Simulation summary

MgGa2Se3Te [P1] was studied in DFT (PBEsol), where its hole mass (harmonic mean over directions) equals 0.342 m_e, its shear modulus (Hill average) equals 17.79 GPa, its Young's modulus (Hill average) equals 45.39 GPa, its Poisson's ratio (Hill average) equals 0.275 and its longitudinal speed of sound in a polycrystal equals 3.490 km/s. Within DFT (PBEsol), ScGe2SbTe5 [Cm] (remark: doubtful: the gap is so narrow that the bands may be inverted) is found to have a hole mass (harmonic mean over directions) of 0.218 m_e. Within DFT (PBEsol), La2PdZnO6 [R-3] is found to have a hole mass (harmonic mean over directions) of 2.249 m_e, a shear modulus (Hill average) of 50.68 GPa, a Young's modulus (Hill average) of 138.0 GPa, an elastic constant C11 of 253.0 GPa and an elastic constant C12 of 144.4 GPa. Zn2Zr3O8 [C2/m] was studied in r2SCAN meta-GGA, where its hole mass (harmonic mean over directions) equals 1.504 m_e.